Simulation summary

hexagonal B₃Co₂ (P6₃/mmc)
functional: HSE03
calculated band gap E_g: 0.00 eV

orthorhombic LaNb₂ScSi₂ (Ima2)
functional: r2SCAN+SOC
remark: doubtful: it includes the strain energy of another functional's geometry
ΔE_f: -0.60 eV atom⁻¹

MnCo2B4 (Immm), spins up-down-up-down
functional: HSE06
net magnetization: 0.00 μB/atom

C14H20MnN2S10 (P-1)
functional: r2SCAN+D3(BJ)
K_0: 11 GPa

trigonal GeSi₅ (P3̄m1)
functional: PBEsol
lowest zone-centre optic mode frequency (negative when imaginary): 54.19 1/cm

orthorhombic Fe₁₃Ga₃ (Amm2)
functional: TASK
net magnetization: 2.21 μB/atom

cubic Cs₂I₆LiY (Fm3̄m), +1% uniaxial strain along [110]
functional: PBEsol
remark: doubtful
direction-averaged hole mass m_h (harmonic mean): 0.836 mₑ

orthorhombic LaNiSiSn (Cmcm), +1.8% shear strain between [100] and [010]
functional: r2SCAN
electronic DOS in a window of about ±0.2 eV centered on the Fermi energy: 0.391 states/eV per atom
strain energy E_s: 0.839 meV/atom
shearing stress: 0.717 GPa